orthorhombic TlIn2GaTe4 in I222 was studied in r2SCAN+rVV10, where its V/N equals 31.4 Å^3/atom. InSbTe3 in P21/m was studied in r2SCAN+rVV10, where its V/N equals 32.9 Å^3/atom. HgPt2S3 in R-3m was studied in r2SCAN+rVV10, where its V/N equals 22.9 Å^3/atom. Within r²SCAN, rhombohedral PdAu6 in R-3m is found to have a V/N of 17.2 Å^3/atom.